When spinel ZnGa2O4 [Fd-3m] is calculated with r2SCAN+rVV10, the net magnetic moment is 0.0 μB/atom.
We ran revTPSS on Cs2SrF4 [I4/mmm] and found that its volume is 24 Å³/atom.
When a (111) slab of Ti3WN6 [Ia-3] is calculated with r2SCAN meta-GGA, the surface energy is 1.1 J/m2.
We ran r2SCAN meta-GGA on Ag8Ta7TeF48 [Amm2] (remark: the magnetic order is undecided) and found that its net magnetic moment is 0.0 μB/atom.
When HfIBr2 [Pmmn] is calculated with r2SCAN+rVV10, the density is 5.81 g/cm³ and the cohesive energy is 4.09 eV/atom.
We ran r2SCAN meta-GGA on Y2O(SeO3)2 [I4/m] and found that its net magnetic moment is 0.0 μB/atom.
When CaMnGeO4 [Pnma] is calculated with r2SCAN meta-GGA, the volume is 13 Å³/atom.
When the (331) surface of PtIn2 [Fm-3m] is calculated with r2SCAN meta-GGA, the surface energy is 1.0 J/m2.
We ran r2SCAN meta-GGA on RaBaWO5 [Pnma] and found that its formation energy is -2.9 eV/atom.
When LaAgTa2O7 [Imma] is calculated with r2SCAN meta-GGA, the formation energy is -2.9 eV/atom.
When KGe3P3 [Pbam] is calculated with r2SCAN+rVV10, the mean surface energy of the equilibrium shape is 0.57 J/m², the share of the equilibrium shape on its main form of face is 37 %, the flatness of the equilibrium shape is 1.44, the elongation of the equilibrium shape is 1.19, the sphericity of the equilibrium shape is 0.88 and the formation energy of a 5 nm particle is -0.126 eV per atom.
We ran r2SCAN meta-GGA on LaCeO2 [P-6m2] and found that its formation energy is -3.0 eV/atom.
When a (001) slab of Cu6Au3Si [C2/m] is calculated with r2SCAN meta-GGA, the work function is 4.9 eV.
We ran r2SCAN+rVV10 on rock-salt SnAs (remark: with most of the surface rearranged) and found that its mean surface energy of the equilibrium shape is 0.54 J/m², its share of the equilibrium shape on its main form of face is 68 %, its flatness of the equilibrium shape is 1, its elongation of the equilibrium shape is 1, its sphericity of the equilibrium shape is 0.92 and its formation energy of a 5 nm particle is 0.013 eV per atom.
We ran HSE06 hybrid DFT on Ac2TiO5 [Pnma] and found that its computed least direct gap is 4.87 eV and its computed band gap with spin-orbit coupling is 4.65 eV.
When CuThNS [R-3m] is calculated with r2SCAN meta-GGA, the shear modulus is 41 GPa and the Young's modulus is 112 GPa.
We ran r2SCAN meta-GGA on CaNb3O6 [Immm] and found that its volume is 12 Å³/atom.
When NbS3-HP [P21/m] is calculated with r2SCAN+rVV10, the shear modulus is 31 GPa and the Young's modulus is 75 GPa.
When MgGa3SnP5 [P1] is calculated with r2SCAN meta-GGA, the bulk modulus is 76 GPa.
When Hf10InGa3C6Sb [P3m1] is calculated with DFT (PBEsol), the density is 11.43 g/cm³, the energy above competing phases is 25 meV/atom and the states at Fermi level is 0.29 per eV per atom.
We ran r2SCANh on Li11AgZr4Nb4Te8O48 [P1] and found that its computed band gap with spin-orbit coupling is 2.74 eV, its density is 5.33 g/cm³ and its energy above competing phases is 17 meV/atom.
When a (11-20) slab of Be2Al3As3Te2 [R3m] is calculated with r2SCAN meta-GGA, the adsorption energy of whole NH3 in r2SCAN is -1.82 eV.
When Tl3(SeO4)2 [R-3m] is calculated with r2SCAN+rVV10, the computed band gap is 0.0 eV.
We ran r2SCAN meta-GGA on hexagonal Ni2In [P63/mmc] and found that its formation energy is 0.0 eV/atom.
We ran HSE06 hybrid DFT on Li2Si4O9 [Ccc2] and found that its computed least direct gap is 7.36 eV.
We ran r2SCAN+U on Sr2NiNbO6 [I4/m] (remark: the magnetic order is undecided) and found that its largest atomic moment is 1.11 μB, its magnetisation is 0.10 T, its size of the spin polarisation at Fermi level is 100 % and its lead of parallel spins over the best other order is 0.0 meV per magnetic atom.
When Ca3SnTe4 [Pm-3m] is calculated with r2SCAN+rVV10, the bulk modulus is 44 GPa.
When a (20-21) slab of Ta3NbN4 [P-62m] is calculated with r2SCAN meta-GGA, the work function is 4.0 eV.
We ran r2SCAN meta-GGA on LiZn6Mo16TcO56 [P1] and found that its volume is 17 Å³/atom.
When a (10-14) slab of KTaN2 [R-3m] is calculated with r2SCAN+rVV10, the surface energy is 0.8 J/m2.
We ran HSE06 with spin-orbit coupling on Sr2Bi2Se5 [P-3m1] and found that its computed band gap is 0.6 eV.
When SmTcGe [P4/nmm] is calculated with r2SCAN meta-GGA (remark: 4f moments left out), the net magnetic moment is 0.1 μB/atom.